{"formula": "•C≡Si3 center with F added close to the interface of Al2O3 with (0001)-oriented 4H-SiC", "case": "interface 2 (Al2O3 on the carbon face, (000-1), of 4H-SiC), 1.1 Å into the 4H-SiC", "xc": "HSE06 hybrid DFT", "remark": "one site in one model; the site was built around H, so may be tight; a lower structure may be missing; the passivant also bonds to other atoms; not checked against measurements", "binding energy (positive if bound) relative to interstitial F 4.8 Å into the 4H-SiC (Fermi level at the VBM of 4H-SiC) [eV]": 3.40}